Task: estimate the r2SCAN+rVV10 result for the etch step (*O)3Si(NH2) + HF(g) + NH3(g) → (*O)2SiF(NH2) + *OH + NH3(g) (HF breaking the Si-O back bond, with NH3 as the proton's relay) on α-cristobalite SiO2(101) with 4.9 NH2 per nm² (1.63 nm² slab model) (remark: not checked against measurements; the surface is metastable, as it has a lower form).
Answer: co-adsorption energy of the two reactant molecules (negative if bound) -1.37 eV, E(separated products) − E(separated reactants) -0.01 eV, ΔE on going from isolated reactants to isolated products at the preferred site among those tested -0.58 eV and final-state energy relative to the separated reactants (products still adsorbed) -0.46 eV

Task: estimate the RPBE//r2SCAN+rVV10 result for the etch step (*Si)2(*SiH)Si(NH2) + H2O(g) + H2O(g) → (*Si)2(*SiH)Si(OH) + H2O(g) + NH3(g) (H2O replacing NH2, with a second H2O as the proton's relay) on Si(100)-(2×1) surface with one NH2 and one H per dimer (all NH2 on the same side of the dimer row) (1.18 nm² slab model) (remark: not checked against measurements).
Answer: co-adsorption energy of the two reactant molecules (negative if bound) -0.36 eV, E(separated products) − E(separated reactants) -0.43 eV, final-state energy relative to the separated reactants (products still adsorbed) -0.25 eV and energy required to desorb both gaseous products -0.18 eV

Task: estimate the HSE06-D3(BJ)//r2SCAN+rVV10 result for the etch step (*N)2(*NH)SiF + HF(g) + H2O(g) → (*N)2SiF2···*NH2 + H2O(g) (HF adding across the Si-N back bond (to *NH), with H2O as the proton's relay) on β-Si3N4(0001) (OH: 6.0 nm⁻², NH: 6.0 nm⁻²) (1.50 nm² slab model) (remark: not checked against measurements; the surface is metastable, as it has a lower form).
Answer: co-adsorption energy of the two reactant molecules (negative if bound) -1.12 eV, E(separated products) − E(separated reactants) 0.36 eV, final-state energy relative to the separated reactants (products still adsorbed) -0.07 eV and desorption energy of the gas-phase product 0.43 eV